{"formula": "MnPtO4 (manganese platinum oxide)", "sg": "I41md, tetragonal", "case": "(100) facet", "xc": "DFT-r2SCAN", "electron work function [eV]": 7.10}
{"formula": "B2 IrAl", "case": "(211) facet", "xc": "DFT-r2SCAN", "electron work function [eV]": 4.87}
{"formula": "Li3Pd4Al intermetallic", "sg": "Im-3m, cubic", "case": "(211) facet", "xc": "DFT-PBEsol", "electron work function [eV]": 3.75}
{"formula": "TbScSe2 (terbium scandium selenide)", "sg": "C2/m, monoclinic", "case": "(101) facet", "xc": "DFT-r2SCAN", "electron work function [eV]": 2.57}